Within HSE06-D3(BJ)//r2SCAN+rVV10, the reaction O-H* + HfCpCl3 → O-Hf(C5H5)Cl2* + HCl (HfCpCl3 = trichloro(cyclopentadienyl)hafnium) on β-Si3N4(0001) with 6.0 OH and 6.0 NH per nm² (1.50 nm² cell) (remark: r2SCAN+rVV10 missed its lab check on barriers; includes a surface proton's move; the slab has a lower form) is found to have a reaction barrier from the adsorbed state of 1.13 eV.

Within harmonic transition-state theory on RPBE//rev-vdW-DF2, the reaction SiIOC(CH3)(CHC(CH3)(O))* → acac* + SiI* on Co/Si-terminated CoSi(100) (acac: acetylacetonate) (remark: close to its periodic image, so may depend on the cell's size; the saddle has no imaginary mode on a rigid slab; the barrier may be too low, as DFT didn't follow the whole path) is found to have a log₁₀ of the forward rate constant k_f (s⁻¹) at 200 °C of 4.9, a log₁₀ of the forward rate constant k_f (s⁻¹) at 300 °C of 6.4 and a log₁₀ of the forward rate constant k_f (s⁻¹) at 400 °C of 7.4.

Within HSE06 hybrid DFT, Y2CuGe6 in Amm2 (r2SCAN structure, axes b < a < c) is found to have a Sharvin conductance per unit area through the (001) plane of 0.220 ×10¹⁵ S/m², a Sharvin conductance per unit area through the (100) plane of 0.336 ×10¹⁵ S/m², a Sharvin conductance per unit area through the (010) plane of 0.350 ×10¹⁵ S/m², a Sharvin conductance per unit area through the (110) plane of 0.312 ×10¹⁵ S/m², a Sharvin conductance per unit area through the (101) plane of 0.333 ×10¹⁵ S/m² and a Sharvin conductance per unit area through the (011) plane of 0.347 ×10¹⁵ S/m².

Ir on Al's site in α-Al2O3 in R-3c (net spin 3 μB at charge +3 and 2 μB at charge +2) was studied in r2SCAN meta-GGA (remark: one charge would lose its carrier to a band; such barriers missed their lab check, and real ones can be far lower), where its ΔE_b for hole capture, q = +2 (classical, from potential energy curves along the configuration coordinate) equals 0.30 eV.

Aniline adsorbed on pristine Cu(100) (cell footprint 1.01 nm²) was studied in transition-state theory on optB88-vdW//r2SCAN+rVV10 (remark: not checked against measurements), where its Arrhenius E_a for molecular desorption at 250 °C equals 0.85 eV, its log10(k_des/s⁻¹) for molecular desorption at 150 °C equals 7.5, its log10(k_des/s⁻¹) for molecular desorption at 250 °C equals 9.5, its log10(k_des/s⁻¹) for molecular desorption at 350 °C equals 10.8 and its log10(k_des/s⁻¹) for molecular desorption at 450 °C equals 11.7.

An O atom (bonded to 3 In and 1 Zn; 2.62 Å from the defect) at an O vacancy holding two H (charge +2; as one H on metal and a hydroxyl; the missing O was bonded to 3 In and 1 Ga; nearest metals Ga at 1.8 Å, In at 2.3 Å, In at 2.3 Å, In at 2.3 Å and In at 3.5 Å) in non-crystalline In–Ga–Zn oxide with [In]:[Ga]:[Zn] = 5:1:3 was studied in LAK on r2SCAN geometries (remark: such values missed their lab check; a learned potential made the glass), where its ¹⁷O QCC (C_Q) equals -3.10 MHz.

Within LAK on r2SCAN geometries, an O atom (bonded to 3 In and 1 Ga; 3.78 Å from the defect) at interstitial H (charge +1; as a hydroxyl; nearest metals Ga at 2.4 Å, Ga at 2.5 Å, Zn at 2.7 Å, Ga at 3.0 Å and Ga at 3.1 Å) in InGaZnO4 with an amorphous structure (remark: such values missed their lab check; a learned potential made the glass) is found to have a ¹⁷O QCC (C_Q) of -1.97 MHz.

A surface Zr atom (bonded to 7 O, and to O of the adsorbate; 1.9 Å below the adsorbate-free surface's top heavy atom) beside reacted H2O2 (split into HO2 (on Zr) and H (on O)) on hydroxylated monoclinic ZrO2(-111), with 4.5 bridging OH per nm² (coverage 0.75 per nm²) was studied in r2SCAN on r2SCAN+rVV10 geometries (remark: other products may be lower), where its ground-state Bader charge of Zr equals 2.67 e and its Bader charge of Zr with the core hole (hole charge included) equals 2.71 e.

The reaction C2H4(g) → C2H4* (addition to dangling bonds; one C atom bonds to each site) at two neighbouring top atoms (bare Si and bare Si) on otherwise H-terminated 4H-SiC(0001) (cell cross-section 0.98 nm² parallel to the surface) was studied in r2SCAN+rVV10 (remark: this method missed its lab check on barriers; a spin crossing wasn't calculated; no saddle was found), where its reaction barrier referenced to the starting point of the path equals 0.00 eV.

Within ωB97M-V/SMD//B3LYP-D4, the third transition state in the aqueous cleavage of the Si-O bond of Si(OH)3-OTi(OH)3 (a cluster model of a silicate of Ti) by acid hydrolysis with H3O⁺ (3 further explicit waters, etchant at 1 mol/L, associative path; at this point: Si-O breaks) is found to have a Wiberg bond order between the central Si and the leaving O of 0.24, an IAO net charge q(Si) of the central atom of 1.91 e and a q_IAO(leaving O) of -0.65 e.

Within DFT-LDA, wurtzite AlN with Mg on 25% of the cation sites and Ti on 25% of the cation sites (stress-free, one quasi-random Al24Mg12Ti12N48 cell, uniform polarization reversal through the layered hexagonal structure) (remark: not checked against measurements; probably an upper bound) is found to have a ferroelectric switching barrier of 20.1 meV per formula unit.

MoCl5 adsorbed on a full inhibitor layer of trichloro(propyl)silane (bound by Si(nPr)Cl3 → SiC3H7* + 3 Cl*; 1.3 per nm²) on pristine W(110) (cell footprint 1.48 nm²) was studied in optB88-vdW//r2SCAN+rVV10 (remark: not checked against measurements; the inhibitors move aside, over an unknown barrier), where its molecular E_ads, negative for exothermic adsorption equals -3.01 eV.

the gas-phase dissociative ionization e⁻ + TeMe(vinyl) → Te(vinyl)⁺ + CH3 + 2 e⁻ was studied in B2GP-PLYP-D3(BJ)//ωB97X-D3(BJ) (remark: not checked against measurements), where its thermochemical onset at 0 K equals 10.37 eV.

ion-pair production in the gas phase (e + AlH2(NH3) → NH3⁺ + AlH2⁻ + e) was studied in B2GP-PLYP-D3(BJ)//ωB97X-D3(BJ) (remark: not checked against measurements), where its thermochemical onset at 0 K equals 10.07 eV.

Within ωB97M-V//ωB97X-D3(BJ), gaseous CF3CF2C(O)C(CF3)2 (remark: not checked against measurements) is found to have an adiabatic electron affinity E_ea of 4.20 eV.

interstitial H in a non-crystalline In-Ga-Zn mixed oxide (In:Ga:Zn = 2:1:2 by moles of metal) was studied in r2SCAN meta-GGA (remark: a learned potential made the glass; not checked against measurements; the RPA puts such levels lower in energy; some of its traps are shallow in r2SCAN, and may ionise in a larger cell), where its standard deviation over samples of the +1/-1 occupancy level, each charge at its most stable site equals 0.14 eV.

Within r2SCAN with HSE06 band edges, chromium incorporated on the hafnium sublattice in m-hafnium oxide (Δμ_i = 0 for all elements, relative to the elemental phases) (remark: not checked against measurements) is found to have a formation energy (E_F = E_g/2) of 5.21 eV and a stable charge state q at midgap E_F of -1 e.

the gas-phase reaction NbCl5 → NbCl4 + Cl was studied in a collision-limit estimate on CCSD(T)//PBE0-D3(BJ) (remark: not checked against measurements), where its log10 k_∞ (s⁻¹), upper bound, 200 °C equals -12.7, its log10 k_∞ (s⁻¹), upper bound, 300 °C equals -7.5 and its log10 k_∞ (s⁻¹), upper bound, 400 °C equals -3.8.

the Σ13 (320)[001] symmetric tilt grain boundary in rock-salt TaC was studied in r2SCAN + Landauer transport (remark: this method missed its lab check on pure metals' clean boundaries; may not be converged), where its area-normalized resistance equals 1.38 fΩ m², its mean electron reflectivity equals 59.6 % and its G/A (Landauer) equals 0.4314 ×10¹⁵ S/m².

Within ωB97M-V/SMD//B3LYP-D4, the aqueous cleavage of the Si-O bond of Si(OH)2-O in the ring Si(OH)2O(SiH2O)4 (a cluster model of SiO2) by H3PO4 (3 further explicit waters, etchant at 1 mol/L, associative path) (remark: this method missed its lab check) is found to have a ΔG(separated reactants → reactant complex) at 25 °C of 6.8 kJ/mol, a relative Gibbs energy of intermediate 1 (adduct, 25 °C, separated reactants = 0) of 53.5 kJ/mol, a free energy of the hydrogen-transfer transition state TS2 with respect to the isolated reactants at 25 °C of 64.5 kJ/mol, a ΔG(separated reactants → adduct Int2) at 25 °C of 57.0 kJ/mol, a G_rel of the 3rd TS (Si-O bond-breaking step, T = 25 °C, zero at isolated reactants) of 60.1 kJ/mol and a ΔG of the product complex vs. separated reactants (25 °C) of 20.5 kJ/mol.

Within HSE06 hybrid DFT, wurtzite Al0.75Sc0.25N with Be on 12.5% of the cation sites and compensating vacancies on 4.17% of the N sites (stress-free, one quasi-random Al30Sc12Be6N46 cell) is found to have a longitudinal bulk acoustic wave velocity along the c axis, open circuit of 6.15 km/s.

Within r2SCAN ΔSCF, magnesium incorporated on the zinc sublattice paired with silicon incorporated on the zinc sublattice in zinc oxide (charge +2, atom: Si with 4 O at 1.66 to 1.67 Å, part of the defect) (remark: such values missed their lab check; the frozen core may make Si's shifts 10 to 20% too large) is found to have a Si 2p core-level binding energy shift relative to substitutional Si on the Zn site in charge state +2 of 0.03 eV, an initial-state term of ΔE_B(Si 2p) (reference: Si on the Zn site, defect charge +2) of 0.01 eV and a core-hole screening contribution to the Si 2p binding-energy shift with respect to substitutional Si_Zn with charge +2 of 0.02 eV.

Within rev-vdW-DF2, the reaction 2 Ru(C6H6)(chd)(g) + 3 SiH4(g) → Ru2Si3(s) + 2 C6H6(g) + 6 C2H2(g) + 8 H2(g) (chd: 1,3-cyclohexadiene) (remark: this method missed its lab check, putting depositions too far uphill) is found to have a ΔE_rxn (electronic) of 8.62 eV, a ΔG_rxn (200 °C, each gas at 1 bar) of 0.00 eV, a ΔG_rxn (300 °C, each gas at 1 bar) of -1.56 eV and a ΔG_rxn (400 °C, each gas at 1 bar) of -3.14 eV.

Within binary-encounter-Bethe (BEB) theory on Hartree-Fock orbitals with an ωB97M-V threshold, gaseous Ru(MeCp)(NH2) (name: amido(methylcyclopentadienyl)ruthenium) (remark: not checked against measurements; Hartree-Fock's electronic state may differ from DFT's) is found to have a maximum total EI cross section of 22.1 Å² and a position of the maximum in the electron ionisation cross-section of 75 eV.

Within ωB97M-V//ωB97X-D3(BJ), gaseous ZnMe(PH3) (name: methyl(phosphine)zinc) (remark: not checked against measurements) is found to have an AEA to a weakly bound anionic complex of fragments of 0.90 eV.

Within optB88-vdW//rev-vdW-DF2, the reaction Ir(MeCp)(chd)* → Ir(chd)* + (MeCp)* on Ir(111) precovered with 3.7 NH per nm² (1.61 nm² cell, chd: 1,3-cyclohexadiene) (remark: the same calculation in rev-vdW-DF2 missed its lab check on clean surfaces' barriers; the search may have missed a lower arrangement of the layer; any barrier to entering the layer is left out; DFT didn't follow the whole path) is found to have a TS energy vs. gas-phase reactant of -0.03 eV.

titanium-doped ZrO2 in the polar Pca2_1 phase, Ti on 12.5% of cation sites (Zr28Ti4O64 SQS (one configuration), (111) film, in-plane strain -2% biaxial, single domain, long axis labelled 1, polarization axis labelled 3 with its sense taken from the fluorite parent) was studied in r2SCAN+rVV10 (remark: not checked against measurements), where its second-order elastic constant C11 equals 394 GPa, its second-order elastic constant C22 equals 387 GPa, its second-order elastic constant C33 equals 361 GPa, its second-order elastic constant C23 equals 122 GPa, its second-order elastic constant C13 equals 111 GPa and its second-order elastic constant C12 equals 158 GPa.

Within RPBE//r2SCAN+rVV10, the removal of one surface atom as Ru(g) on initially clean RuAl(110) after adsorption of 8.0 H atoms per nm² (simulation cell with a 1.00 nm² cross-section parallel to the surface) (remark: not checked against measurements; an upper bound; r2SCAN+rVV10's magnetism here may be an artefact) is found to have a lowest removal energy found among the sites, with any ligands supplied by the surface of 6.72 eV.

the gas-phase reaction Ru(PhEt)(C4H6) → Ru(PhEt) + butadiene (C4H6: butadiene, PhEt: ethylbenzene) was studied in a collision-limit estimate on CCSD(T)//PBE0-D3(BJ) (remark: not checked against measurements), where its log10 k_∞ (s⁻¹), upper bound, 200 °C equals -20.3, its log10 k_∞ (s⁻¹), upper bound, 300 °C equals -13.1 and its log10 k_∞ (s⁻¹), upper bound, 400 °C equals -8.1.

the gas-phase ion-pair formation e⁻ + In(acac) → In⁺ + acac⁻ + e⁻ (acac: acetylacetonato) was studied in ωB97M-V//ωB97X-D3(BJ) (remark: not checked against measurements), where its thermochemical onset at 0 K equals 6.89 eV.

gaseous CaF2 (name: calcium difluoride) was studied in binary-encounter-Bethe (BEB) theory on Hartree-Fock orbitals with an ωB97M-V threshold (remark: not checked against measurements), where its electron-impact TICS at 12 eV equals 0.00577 Å², its electron-impact TICS at 15 eV equals 0.478 Å², its electron-impact TICS at 20 eV equals 1.59 Å², its electron-impact TICS at 30 eV equals 3.14 Å², its electron-impact TICS at 50 eV equals 4.57 Å² and its electron-impact TICS at 70 eV equals 5.10 Å².

C at the coherent Ir(111)/Ru(0001) interface (A = 0.77 nm² per solute, coincidence lattice of 1:1 surface meshes, azimuthal rotation 0°, Ru strained by 0.5% and 0.5%) was studied in RPBE (remark: the same calculation in r2SCAN missed its lab check; an idealized interface, with no sites tried inside the Ru; the conductor would break within itself first), where its Rice-Wang change in work of separation per solute atom, solute on the Ru fracture surface (negative if embrittling) equals -2.02 eV.